At the DFT (r2SCAN) level, a Zn atom (bonded to 4 O; 3.59 Å from the defect) at interstitial H (charge -1; as H on metal; nearest metals Ga at 1.6 Å, Zn at 1.7 Å, In at 2.9 Å, Zn at 3.0 Å and Zn at 3.5 Å) in amorphous InGaZnO4 (remark: not checked against measurements; a learned potential made the glass; usually not the lowest form at this charge; includes a lasting rearrangement of the glass; without the cell's charged background, about 0.2 eV higher per unit of positive charge; with the core hole its sign may differ) shows a Zn 1s binding energy shift in the initial-state approximation, relative to the Zn mean in the pristine film of 0.14 eV and a defect-induced initial-state shift in the Zn 1s binding energy of the same atom of -0.20 eV.

At the HSE06-D3//r2SCAN+rVV10 level, CO adsorbate on hydroxylated monoclinic HfO$_2$($\bar{1}$11) with surface densities of 2.3 nm⁻² terminal OH, 2.3 nm⁻² bridging OH and 2.3 nm⁻² H$_2$O (coverage 0.76 per nm², intact) (remark: not checked against measurements) shows an adsorption energy E$_{ads}$ (negative = exothermic) of -0.46 eV.

According to scalar-relativistic r2SCAN, a neutral Li atom interacting with a neutral Sr atom in vacuum (lowest electronic state found, spin-unrestricted) has a spin-squared expectation value ⟨S²⟩ at 1.4 Å of 3.75, a spin-squared expectation value ⟨S²⟩ at 1.5 Å of 3.75, a spin-squared expectation value ⟨S²⟩ at 1.6 Å of 3.75, a spin-squared expectation value ⟨S²⟩ at 1.8 Å of 0.96, a spin-squared expectation value ⟨S²⟩ at 2 Å of 0.97 and a spin-squared expectation value ⟨S²⟩ at 2.2 Å of 0.98.

According to r2SCAN-D4/SMD//B3LYP-D4 with no outer waters and a literature proton hydration energy, [Ge(OH)$_3$(H$_2$O)$_2$]⁺ = [Ge(OH)$_4$] + H$_2$O + H⁺ (aqueous) (remark: the same calculation in ωB97M-V/SMD missed its lab check; the method's mean absolute error on like measurements is 4.0 log units) has a pK_a at 25 °C of -8.9.

According to binary-encounter-Bethe (BEB) theory on Hartree-Fock orbitals with an ωB97M-V threshold, gaseous TaF3Cl (name: chlorotrifluorotantalum) (remark: not checked against measurements; Hartree-Fock's electronic state may differ from DFT's) has a total electron impact ionisation cross-section at 10 eV of 0.0903 Å², a total electron impact ionisation cross-section at 12 eV of 0.235 Å², a total electron impact ionisation cross-section at 15 eV of 0.608 Å², a total electron impact ionisation cross-section at 20 eV of 1.97 Å², a total electron impact ionisation cross-section at 30 eV of 4.87 Å² and a total electron impact ionisation cross-section at 50 eV of 7.70 Å².

According to rev-vdW-DF2, an ordered monolayer of the thiol C8H18S (R-SH → RS* + H*, R = octyl, H* on a surface anion) on unfunctionalized GaN(10$\bar{1}$0) (3.04 molecules per nm², 1 per cell) has a number of gauche defects in the chains of 0 per cell, a mean molecule–substrate bond count of 1 per molecule and an adsorbate–surface S–Ga bond length of 2.25 Å.

According to scalar-relativistic r2SCAN, an isolated pair of neutral Mg and Rb atoms (lowest electronic state found) has an energy gap between the two lowest electronic configurations found at 1.3 Å of 0.41 eV, an energy gap between the two lowest electronic configurations found at 1.4 Å of 0.41 eV, an energy gap between the two lowest electronic configurations found at 1.5 Å of 0.43 eV, an energy gap between the two lowest electronic configurations found at 1.6 Å of 0.45 eV, an energy gap between the two lowest electronic configurations found at 1.8 Å of 0.44 eV and an energy gap between the two lowest electronic configurations found at 2 Å of 0.39 eV.

According to B2GP-PLYP-D3(BJ)//ωB97X-D3(BJ), the gas-phase ion-pair formation e⁻ + GaF3(OMe2) → GaF3⁻ + Me2O⁺ + e⁻ (remark: not checked against measurements) has a 0 K thermochemical limit for the reaction of 9.36 eV.

According to DFT (r2SCAN), Ru [P63/mmc] (under a constant hydrostatic pressure of 8 GPa, in shear on (0001) along [1-100], other stresses relaxed, stress and strain counted from the hydrostatic state) has an effective elastic constant of the slowest sound wave at shear strain γ = 12.2% of 31.0 GPa.

At the B2GP-PLYP-D3(BJ)//ωB97X-D3(BJ) level, the gas-phase dissociative ionization e⁻ + SiMe2(SH) → SiMe(SH) + CH3⁺ + 2 e⁻ (remark: not checked against measurements) shows a 0 K thermochemical limit for the reaction of 11.99 eV.

At the DD-r2SCAN level, Nb at the Si position in α-quartz SiO$_2$ (in its lowest form at each charge) (remark: not checked against measurements) shows a V$_{rel}$ (q = -1, E$_F$ = VBM) of 22.4 Å³ and a relaxation volume of the defect with charge -1, electron chemical potential at the CBM of 1.7 Å³.

At the r2SCAN-D4//PBE0-D3(BJ) level, the gas-phase reaction Ta2(CH3O)10 → 2 Ta(CH3O)5 (remark: not checked against measurements) shows a dissociation enthalpy (T = 298 K) of 145.6 kJ/mol.

According to ωB97X-D3(BJ), the gas-phase ligand exchange ZrCl4 + Zn(C2H5)2 → Zr(C2H5)Cl3 + Zn(C2H5)Cl has an activation entropy ΔS‡ at 298 K and 1 bar for the singlet pathway from isolated reactants of -184.4 J/(mol K) and a ΔE$_{ZPE}$ (singlet TS minus separated reactants) of 3.5 kJ/mol.

At the ωB97M-V//ωB97X-D3(BJ) level, the gas-phase dissociation MoOClI⁻ → MoClI⁻ + O (remark: not checked against measurements) shows a ΔE$_{diss}$(0 K) of 6.19 eV.

According to DFT (r2SCAN), the complex formed by Zr at the Al position and an interstitial H atom in alpha-Al$_2$O$_3$ [R$\bar{3}$c] (charge -2, C3 symmetry, local vibrational mode: the highest of 2, an asymmetric Al-H-Zr stretch) (remark: rough, as the stretch pulls hard on its neighbours) has a H→D isotope shift of the defect's harmonic vibrational frequency of -696.3 1/cm and a ratio of harmonic wavenumbers before and after replacing the H atom in the defect with deuterium of 1.405.

According to ωB97M-V/SMD//B3LYP-D4, the first intermediate in the aqueous cleavage of the Si-N bond of SiH2(NH2)-NHSiH3 (a cluster model of hydrogen-rich nitride or polysilazane) by H3PO4 (3 further explicit waters, etchant at 1 mol/L, associative path; at this point: adduct) has a Wiberg bond index (WBI) for the Si-N bond to the departing group of 0.79, an IAO charge on the central Si atom of 1.26 e, an IAO charge on the leaving N of -1.18 e and a WBI of the newly formed Si–O bond of 0.45.

At the r2SCAN+rVV10 level, the reaction Si-OH + H2O → Si-OH + H2O of one molecule with one Si-OH bond in amorphous SiO2 with one OH group to six Si (modelled as Si36O75H6) (at one 1.61 Å bond picked for a low transition state, with the attacked Si bonded to 4 O, and the leaving O to 1 H and 1 Si at an angle of 120° to the bond, with the molecule beside it, before it reacts) (remark: the glass is a bond-switching model) shows a net Bader charge of the silicon atom under attack of 3.26 e, an atoms-in-molecules (AIM) net charge of the leaving oxygen of -1.50 e, a Bader charge on the O atom of the molecule of -1.26 e and a net Bader charge on the transferring H of 0.66 e.

According to ωB97X-D3(BJ), the transition state for gas-phase ligand exchange between ReF$_6$ and Si$_2$H$_6$ to give ReHF$_5$ and SiH$_3$SiH$_2$F (doublet path) has a r_Re–F (breaking bond) of 2.00 Å, an order of the breaking rhenium-fluorine bond from Mayer analysis of 0.63, a r_Si–H (breaking bond) of 1.62 Å, an order of the breaking silicon-hydrogen bond from Mayer analysis of 0.44, an interatomic distance R(Re-H) of the incipient bond of 1.77 Å and a Re–H Mayer bond order (forming bond) of 0.49.

According to B2GP-PLYP-D3(BJ)//ωB97X-D3(BJ), the gas-phase dissociative ionization e⁻ + NiCl → Ni⁺ + Cl + 2 e⁻ (remark: not checked against measurements; the double hybrid and the other functionals disagree; spin-contaminated; an electronic state is unsure) has a 0 K thermochemical limit for the reaction of 10.47 eV.

At the DFT (r2SCAN) level, S substitution for W at the (112)[1$\bar{1}$0] symmetric tilt GB in C11b-type WSi$_2$ (substituting on the most compressed W site, one solute atom per 0.82 nm²) (remark: not checked against measurements) shows an energy change on moving the solute from a substitutional site in bulk WSi$_2$ to the segregation site of -1.06 eV.

At the rev-vdW-DF2 level, the reaction H$_2$O* + Cl* → HCl* + OH* on Al-terminated θ-CuAl$_2$(001) (remark: not checked against measurements) shows an energy change of the surface reaction, each species adsorbed on its own of 0.49 eV.

At the r2SCAN on PBEsol geometries level, chlorine interstitial at the 60-degree dislocation with a 1/2⟨110⟩ Burgers vector in cubic Rh [Fm$\bar{3}$m] (Burgers vector 1/2⟨110⟩, line along ⟨110⟩, glide plane (111), one defect per 8.0 Å of line) (remark: this method missed its lab check in other metals) shows a defect–dislocation binding energy, positive for attraction of 2.95 eV.

According to HSE06 on r2SCAN geometries, a Ga atom (neighbours O at 1.89, 1.89 and 1.89 Å; nearest metal Ga at 3.03 Å; 2.33 Å from the defect) with the most spin in its sphere at an O vacancy holding one H (charge 0; as H on metal; the missing O was bonded to 3 Ga; nearest metals Ga at 1.6 Å, Ga at 1.9 Å, Ga at 2.3 Å, Ga at 3.4 Å and Ga at 3.6 Å) in amorphous In-Ga-O with In:Ga = 1:5 (remark: not checked against measurements; a learned potential made the glass; this method's Ga and In couplings were 30 to 70% too small in two measured radicals; the isotropic part lacks core polarization; this form is never the stable one in HSE06) has an a$_{iso}$ for ⁶⁹Ga of 3264 MHz, a ⁶⁹Ga principal hyperfine coupling (smallest in magnitude) of 3182 MHz, an intermediate-magnitude ⁶⁹Ga A-tensor principal component of 3182 MHz and a largest-magnitude principal component of the gallium-69 hyperfine interaction of 3427 MHz.

At the optB88-vdW//rev-vdW-DF2 level, the reaction 3 RhCl(PF3)2(g) + 11/6 Si3H8(g) → Rh3Si4(s) + 6 PF3(g) + 3/2 SiCl2(g) + 22/3 H2(g) (remark: this method missed its lab check, putting depositions too far uphill) shows a reaction energy from total electronic energies of -5.95 eV, a Δ$_r$G at 200 °C, p$_i$ = 1 bar for every gas of -12.26 eV, a Δ$_r$G at 300 °C, p$_i$ = 1 bar for every gas of -13.42 eV and a Δ$_r$G at 400 °C, p$_i$ = 1 bar for every gas of -14.57 eV.